Calculated properties

[SG4] Rh5Mg2B2Ge in P4/mbm, substitutional Al impurity at the Ge site, 1 in 4 (remark: doubtful: it includes the strain energy of another functional's geometry): substitution energy = -0.5 eV
[DFT (r2SCAN)] Hf3ZrO8 in Pm, P substituting for O (site 2 of 8), 1 in 16 (remark: doubtful): substitution energy = 8.3 eV
[DFT (r2SCAN)] TiTaCo2Al4 in P4mm, V substituting for Ta, 1 in 4: substitution energy = 0.2 eV
[DFT (r2SCAN)] Pt2ScY in Fm-3m, substitutional Nb impurity at the Sc site, 1 in 8: substitution energy = 2.3 eV
[DFT (r2SCAN)] ZnPd8Mg2 in P4/mmm, substitutional Cd impurity at the Pd site (site 1 of 3), 1 in 32: substitution energy = -0.6 eV
[DFT (r2SCAN)] InNaRb2I4 in P2/m, substitutional Tl impurity at the In site, 1 in 4: substitution energy = -0.5 eV
[PET-OMAD-S (machine-learned potential)] SnPb5SSe5 in P1, substitutional Bi impurity at the Pb site (site 4 of 5), 1 in 15: substitution energy = 0.5 eV
[HSE06+D3(BJ)] ZrSeTe in Cm, As substituting for Te (site 1 of 4), 1 in 12: substitution energy = 1.2 eV
[DFT-PBEsol] NbIr in Pmma, Ga substituting for Ir (site 1 of 2), 1 in 12: substitution energy = 0.4 eV
[AM05] ordered Ga0.5Al0.5As0.5Sb0.5 in P3m1, substitutional Ge impurity at the Sb site (next to 4 Ga), 1 in 9 (remark: doubtful: it includes the strain energy of another functional's geometry): substitution energy = 0.4 eV
[DFT (LDA)] Ge3Bi2Te6 in Cm, substitutional I impurity at the Te site (site 4 of 6), 1 in 18 (remark: doubtful: it includes the strain energy of another functional's geometry): substitution energy = -0.4 eV
[DFT-PBEsol] Cu4PdSr2Sb3 in C222, substitutional As impurity at the Sb site (4-fold site), 1 in 9: substitution energy = 0.0 eV